r2SCAN meta-GGA gives Cu2AlBS4 (I-4) (remark: signs depend on the cell's orientation) a linear EO (Pockels) coefficient r51 of 0.51 pm/V, a linear EO (Pockels) coefficient r13 of 0.48 pm/V, a linear EO (Pockels) coefficient r41 of -0.22 pm/V and a linear EO (Pockels) coefficient r63 of 0.21 pm/V.

r2SCAN meta-GGA gives Al5P3S3 (Pmm2) (remark: signs depend on the cell's orientation) a linear EO (Pockels) coefficient r51 of -1.09 pm/V, a linear EO (Pockels) coefficient r23 of 1.09 pm/V, a linear EO (Pockels) coefficient r42 of 0.99 pm/V, a linear EO (Pockels) coefficient r13 of -0.79 pm/V and a linear EO (Pockels) coefficient r33 of -0.27 pm/V.

r2SCAN meta-GGA predicts that the calcium aluminum oxide Ca11Al14O32 (C2) (remark: signs depend on the cell's orientation) has a linear EO (Pockels) coefficient r32 of 0.16 pm/V and a linear EO (Pockels) coefficient r43 of 0.06 pm/V.

r2SCAN meta-GGA gives Mg2ZnSe2S (Cmc21) (remark: signs depend on the cell's orientation) a linear EO (Pockels) coefficient r33 of -0.02 pm/V.